DFT results

When dissociation of adsorbed Si2H6 into 2 adsorbed SiH3 on Ir(111) at a Si precoverage of 7.8 nm⁻² (periodic surface cell of 1.03 square nanometres) is calculated with harmonic transition-state theory on r2SCAN+rVV10//rev-vdW-DF2 (remark: the same calculation in rev-vdW-DF2 missed its lab check on clean surfaces' barriers), the log₁₀ of the forward rate constant k_f (s⁻¹) at 200 °C is 5.0, the log₁₀ of the forward rate constant k_f (s⁻¹) at 300 °C is 6.1, the log₁₀ of the forward rate constant k_f (s⁻¹) at 400 °C is 6.8, the common logarithm of the rate constant of the back reaction in s⁻¹ per site, at 300 °C and unit coverages is -7.4 and the log10 of the reactive sticking coefficient at 300 °C is -5.8.
When butanethiol adsorbed on NH2-terminated α-cristobalite SiO2(101) (4.9 NH2/nm²) (1.63 nm² periodic slab model) is calculated with transition-state theory on rev-vdW-DF2//r2SCAN+rVV10 (remark: not checked against measurements; the slab has a lower form; the surface is metastable, as it has a lower form), the molecular desorption activation energy from the local Arrhenius slope at 250 °C is 0.48 eV, the log10 of the molecular desorption rate constant in s⁻¹ at 150 °C is 11.3 and the log10 of the molecular desorption rate constant in s⁻¹ at 250 °C is 12.5.
When a Ga atom (neighbours O at 1.75, 1.76 and 1.77 Å; nearest metal Zn at 3.01 Å; 2.41 Å from the defect) at an O vacancy (charge +2; the missing O was bonded to 2 Ga and 2 Zn; nearest metals Zn at 2.4 Å, Ga at 2.4 Å, Zn at 2.5 Å, Ga at 3.0 Å and Zn at 3.1 Å) in amorphous In-Ga-Zn oxide (In:Ga:Zn = 1:3:6) is calculated with LAK on r2SCAN geometries (remark: such values missed their lab check; a learned potential made the glass), the NQCC C_Q for Ga-71 is 66.3 MHz and the asymmetry parameter η of the electric field gradient tensor is 0.08.
We ran transition-state theory on r2SCAN+rVV10 (no better than guessing on published processes) on the initial uptake of SiH3(NSi2H6) with no inhibitor on bare W(110) versus amorphous Si3N4 with 4.3 NH2 and 4.3 NH per nm² (precursor at 10 Pa) (remark: this method missed its lab check on sticking probabilities; first steps on ideal surfaces, not a film's selectivity; one patch of a glass that a learned potential made; the slab has a lower form; this approach missed its lab check on selectivity; uptake on Si3N4 may be too low; uptake on W(110) may be too high) and found that its log10 of the uptake rate ratio of W(110) to Si3N4 at 150 °C is 9.0, its log10 of the uptake rate ratio of W(110) to Si3N4 at 250 °C is 8.3 and its log10 of the uptake rate ratio of W(110) to Si3N4 at 350 °C is 7.8.
When Li2Ca2Ta3O10 (space group I4/mmm) (r2SCAN structure) is calculated with LAK + Boltzmann transport with a constant mean free path (remark: the same calculation in r2SCAN missed its lab check; so anisotropic that a polycrystal's value can lie far from the mean; numerically unsure, as it hardly conducts in one direction), the apparent carrier concentration from the magnitude of the mean Hall coefficient at 295 K is 0.222 ×10²² cm⁻³.
We ran r²SCAN on an O atom (bonded to 3 In; 3.73 Å from the defect) at an O vacancy holding two H (charge 0; as two H on metals; the missing O was bonded to 3 In and 1 Ga; nearest metals Ga at 1.9 Å, In at 2.2 Å, In at 2.3 Å, In at 2.5 Å and In at 3.4 Å) in amorphous indium gallium oxide with an atomic In:Ga ratio of 2:1 (remark: not checked against measurements; a learned potential made the glass; with the core hole its sign may differ) and found that its ΔE_B(O 1s, initial state) with respect to the pristine-film O average is -0.35 eV and its initial-state chemical shift of the O 1s XPS binding energy from the same atom's defect-free value is 0.03 eV.
We ran rev-vdW-DF2 on the reaction Ru(tmm)(CO)3(g) + SiH3CH3(g) → RuSi(s) + 5/3 CH3CCH(g) + 3 CO(g) + 8/3 H2(g) (tmm: trimethylenemethane) (remark: this method missed its lab check, putting depositions too far uphill) and found that its ΔE_elec of reaction is 4.41 eV, its reaction free energy at 200 °C with each gas at 1 bar is 0.32 eV, its reaction free energy at 300 °C with each gas at 1 bar is -0.42 eV and its reaction free energy at 400 °C with each gas at 1 bar is -1.16 eV.
We ran DD-PBE0 on Cl on O's site in amorphous InGaZnO4 (cooled at 3 K/ps) (mean over sites) (remark: a learned potential made the glass; not checked against measurements) and found that its reaction energy ΔE for V_O (charge 0) + ½Cl2 → filled site (charge +1) with E_F at the conduction band minimum (negative if favourable) is -1.31 eV and its reaction energy ΔE for V_O (charge +2) + ½Cl2 → filled site (charge +1) with E_F at the conduction band minimum (negative if favourable) is -2.17 eV.
When the fourth transition state in the aqueous cleavage of the Si-O bond of Si(OH)3-OSiH3 (a cluster model of SiO2) by water (helped by HF) (3 further explicit waters, etchant at 1 mol/L, associative path; at this point: Si-O breaks) is calculated with B3LYP-D4/C-PCM, the Si-O bond distance (bond to the leaving group) is 2.195 Å and the imaginary frequency (absolute value) is 120 cm⁻¹.
We ran r2SCAN+rVV10 on the reaction In(CH3)3(g) → In(CH3)2* + CH3* (dissociative adsorption; In(CH3)2 goes to the N atom and CH3 to the In atom) at two bonded surface atoms (bare In and bare N) on clean InN(10-10) (1.61 nm² cell) (remark: this method missed its lab check on barriers; no saddle was found; the barrier from the intact adsorbed state is unknown) and found that its E_act, measured from the start of the reaction coordinate is 0.00 eV.
We ran PBEsol ΔSCF on r2SCAN geometries on C on N's site next to a vacancy of N in beta-Si3N4 (space group P63/m) (charge 0, on the N site with 3 Si at 1.73 Å and the N site with 3 Si at 1.73 to 1.74 Å, atom: Si with 1 C at 1.68 Å and 2 N at 1.70 Å, 1.7 Å from the defect) (remark: such values missed their lab check; the frozen core may make Si's shifts 10 to 20% too large) and found that its Si 2p core-electron binding energy shift (ΔCEBE) relative to the pristine lattice is -0.56 eV.
We ran ωB97M-V/SMD//B3LYP-D4 on the first transition state for Sn–O bond cleavage in Sn(OH)3-OSn(OH)3 (SnO2 cluster model) by HF in water (no further explicit waters, etchant at 1 mol/L, a path on which the metal first binds the new group; at this point: Sn-F forms and H transfer) and found that its Sn-O WBO (bond to leaving group) is 0.67, its net atomic charge of the tin centre from intrinsic atomic orbitals is 2.00 e, its intrinsic atomic orbital (IAO) charge of the departing oxygen is -1.02 e and its Wiberg bond order of the Sn–F bond being formed is 0.09.
We ran rev-vdW-DF2 on the transition state for diffusion of C into the Si-terminated tetragonal WSi2(112) surface (between the most stable absorbed states of C at depths ≤ 2.15 Å and 2.15–4.3 Å, at 1.2 atoms/nm²) (remark: the saddle leads to a state with a displaced host atom) and found that its C z-coordinate relative to the top atoms of the clean slab (positive towards vacuum) is -2.98 Å, its shortest C–Si distance is 1.83 Å, its shortest C–W distance is 2.26 Å and its Bader effective charge of C is -1.96 e.
When the TS for inward diffusion of O at Pd(100) (O coverage 1.6 atoms/nm², between the most stable surface site and the most stable subsurface site up to 2.15 Å deep) is calculated with rev-vdW-DF2, the O vibrational frequency (lower of two transverse modes, frozen lattice) is 350 cm⁻¹ and the wavenumber ν̃ of the higher of two localised O modes across the path in a static lattice is 543 cm⁻¹.
We ran LC-ωPBE + transition-state theory with a kT/h prefactor on a Si dangling bond backed by three C near the nitrided SiO2/4H-SiC interface on the polar faces (0.7 Å into the 4H-SiC from interface 1, the Si face, (0001), of 4H-SiC against nitrided SiO2, total charge 0, reaction: Si• + H2O → Si-OH + H) (remark: one path at one site in one model; the bonds that change differ from those named; not checked against measurements) and found that its log10(k_forward [s⁻¹]), ZPE included, at 125 °C is 2.4, its log10(k_forward [s⁻¹]), ZPE included, at 400 °C is 6.9, its log10 of the ZPE-corrected reverse rate constant in s⁻¹ at 125 °C is -2.8 and its log10 of the ZPE-corrected reverse rate constant in s⁻¹ at 400 °C is 3.8.
We ran HSE06 (relaxed in HSE06) on O-site vacancy in 1:1 In:Ga amorphous oxide (cation atomic ratio) (180-atom model no. 3) (remark: a learned potential made the glass; not checked against measurements; corrected for the glass's own relaxation) and found that its long-range migration barrier from the lowest-energy site, charge state +2 is 1.68 eV.
When the reaction Si-O + HF → Si-F + H-O of one molecule with one Si-O bond in organosilicate glass (SiCOH) with CH3/Si = 1 (Si22C22O33H66 model) (at one 1.63 Å bond in a bridge with Si–O–Si angle 135°, chosen for an energetically low product, nearest neighbours 3 O and 1 C for the attacked Si and 2 Si for the leaving O) is calculated with transition-state theory on r2SCAN+rVV10 (remark: not checked against measurements; the glass is a bond-switching model; may be several orders of magnitude too high; no tunnelling or back reaction), the log₁₀ of the elementary-step rate constant in s⁻¹ once the molecule has reached the bond, at 25 °C is -2.7 and the common logarithm of the rate per bond in s⁻¹ at sorption equilibrium with 1 bar of gas at 25 °C is -5.9.
We ran rev-vdW-DF2//r2SCAN+rVV10 on the reaction [C4H4N]* + MoO2Cl2 → Cl* + [C4H4N]MoO2Cl at a full inhibitor layer of pyrrole (bound by pyrrole + OH* → C4H4N* + H2O; 2.7 per nm²) on amorphous Al2O3 with 7.2 OH per 100 Å² of surface (1.11 nm² periodic slab model) (remark: not checked against measurements; one patch of a glass that a learned potential made; the slab has a lower form) and found that its transition-state energy referenced to the reactants at infinite separation is 0.31 eV, its activation barrier relative to the adsorbed state is 1.27 eV and its reaction energy to the fully separated products, referenced to the separated reactants is 0.23 eV.
When the reaction Si-H* + SnCl4 → Si-Cl* + SnHCl3 on (110)-oriented silicon terminated with one hydrogen per topmost surface atom (1.25 nm² periodic slab model) is calculated with r2SCAN+rVV10 (remark: not checked against measurements), the ΔE, separated reactants → adsorbed products is -0.45 eV, the reaction energy to the fully separated products, referenced to the separated reactants is -0.18 eV and the product desorption energy is 0.27 eV.
When tetrakis(tert-butoxo)hafnium adsorbed on amorphous TiO2 with 4.1 OH per 100 Å² of surface (1.46 nm² supercell, gas pressure 10 Pa) is calculated with transition-state theory on rev-vdW-DF2//r2SCAN+rVV10 (remark: not checked against measurements; crowded by its periodic images; one patch of a glass that a learned potential made), the log10 θ_eq of the intact molecule at 250 °C, neglecting reactions is -0.2.
When O vacancy near the amorphous ZrO2/amorphous Al2O3 interface (2-coordinated site (all Zr) in amorphous ZrO2, 3.1 Å away from interface 2) is calculated with TASK (remark: one site in one model; the glass itself may hold the carrier; not converged with the cell's size; the same calculation in HSE06 missed its lab check), the thermodynamic charge-state transition energy (+1/0) measured from the valence band top of amorphous ZrO2 is 4.17 eV.
When one sodium atom on an unsupported, defect-free monolayer of 1T-ZrS2 is calculated with rev-vdW-DF2 on r2SCAN+rVV10 geometries (remark: the same calculation in r2SCAN+rVV10 missed its lab check; may not be converged), the saddle-point energy for permeation relative to the free atom is 1.99 eV.
When an isolated Na⁰–Ni⁰ atom pair (lowest-lying state found, measured from the free-atom dissociation limit) is calculated with scalar-relativistic ωB97M-V (remark: not checked against measurements), the interaction energy at a separation of 1.6 Å is 2.779 eV, the interaction energy at a separation of 1.8 Å is 0.643 eV, the interaction energy at a separation of 2 Å is -0.538 eV and the interaction energy at a separation of 2.2 Å is -1.116 eV.
When Ti-doped polar orthorhombic Hf0.5Zr0.5O2 (Pca2₁) with Ti on 12.5% of cation sites (unstressed, one Hf14Zr14Ti4O64 special quasi-random structure, single-domain, long axis labelled 1, positive 3 along the polarization relative to the fluorite parent phase) is calculated with r²SCAN (remark: not checked against measurements), the elastic stiffness constant C11 is 241 GPa, the elastic stiffness constant C22 is 372 GPa, the elastic stiffness constant C33 is 367 GPa, the elastic stiffness constant C23 is 107 GPa, the elastic stiffness constant C13 is 47 GPa and the elastic stiffness constant C12 is 81 GPa.
When CH2C(O)CHCHCHC* + O* -> CH2C(O)CCHCHC* + OH* on Rh (211) is calculated with RPBE//rev-vdW-DF2 (remark: not checked against measurements), the reaction energy for separately adsorbed reactants and products is -0.17 eV.
When O vacancy near the amorphous HfO2/amorphous InGaZn4O7 interface (d = 6.7 Å from interface 1 into a-InGaZn4O7, first shell 2 Ga / 1 Zn) is calculated with HISS (remark: one site in one model; one charge is only metastable; not converged with the cell's size; a lower structure may be missing; the same calculation in HSE06 missed its lab check), the thermodynamic charge-state transition energy (+2/+1) measured from the valence band top of amorphous InGaZn4O7 is 4.73 eV.
We ran r2SCAN + dilute-defect thermodynamics on Cu on the Al site in CuAl (space group C2/m, #12) (2-fold Wyckoff position with site symmetry 2/m, cell angle β = 125°) (remark: not checked against measurements) and found that its apparent defect formation energy at 300 °C, stoichiometric composition is 0.42 eV, its apparent activation energy of defect formation at 300 °C for a 0.2 at.% Al excess is 0.94 eV and its apparent activation energy of defect formation at 300 °C for a 0.2 at.% Cu excess is -0.02 eV.
We ran B3LYP-D4/C-PCM with no outer waters on the aqueous species Al(NO3)(OH)(H2O)4⁺ (octahedral, singlet, ligand bound by 1 O; ligand, in any protonation state: nitrate) and found that its bond length r(O-H) at the H bearing the most positive charge is 0.973 Å, its zero-point energy correction is 345.1 kJ mol⁻¹ and its number of atoms directly bonded to the aluminum atom is 6.
When tricarbonyl(trimethylenemethane)ruthenium adsorbed on clean C54-TiSi2(001) surface (1.57 nm² periodic slab model) is calculated with RPBE//r2SCAN+rVV10 (remark: not checked against measurements; the slab has a lower form), the molecular adsorption energy (negative if bound) is -0.56 eV.
When gaseous InMe2(tBu) (name: (tert-butyl)dimethylindium) is calculated with ωB97M-V//ωB97X-D3(BJ), the cation relaxation energy (E_relaxed − E_neutral geometry) is -1.00 eV.
When Al(C2H5)Cl2(a) → Al(C2H5)Cl(a) + Cl(a) on RhAl(110)-Al/Rh is calculated with optB88-vdW//rev-vdW-DF2 (remark: the same calculation in rev-vdW-DF2 missed its lab check), the E_TS − E_IS, with the adsorbed reactant as initial state is 0.10 eV and the transition-state energy relative to the gas-phase reactant is -1.83 eV.
When the reaction Hf* + 4 F* + 3 HBr(g) → Hf vacancy + HfFBr3(g) + 3 HF(g) at a top Hf atom (originally bonded to already come out onto the surface, 6.3 Å from its site, and has 6 F) on HfO2(-111) (monoclinic, fluorinated surface, 18.3 F/nm²) (rebuilt surface structure, A_cell = 1.31 nm²) is calculated with RPBE//r2SCAN+rVV10 (remark: r2SCAN+rVV10 missed its lab check on which materials etch; the surface has many rebuilt forms, and lower ones may exist; the surface is metastable, as it has a lower form), the overall energy of reaction per atom etched is 1.73 eV.